[r2SCAN meta-GGA] cubic Au₁₂Zn₃Cu [Im3̄m, No. 229], +1.2% (001) biaxial strain: total energy per atom referenced to zero strain = 1.509 meV/atom, direction-averaged in-plane stress σip (positive for tension) = 0.844 GPa